Calculated properties

We ran r²SCAN on HgSn2Se3 in R3m, #160 (carriers: holes, per-atom: 0.05) and found that its r2SCAN-calculated critical temperature for superconductivity at a hole doping level of 0.05 per atom is 4.2 K, its Tc (anisotropic, r2SCAN, 0.05 holes/atom) is 4.5 K, its λ (r2SCAN, 0.05 holes/atom) is 0.81 and its logarithmic average phonon frequency ω_log at 0.05 holes per atom in r2SCAN is 8.0 meV.